DFT results

crystal & functional & remark & total energy with respect to the bulk wurtzite structure (space group P63mc) [meV per cation] \\
\hline
bulk zinc blende (F-43m) ZnO & r2SCAN on r2SCAN+rVV10 geometries & not checked against measurements & 17.6 \\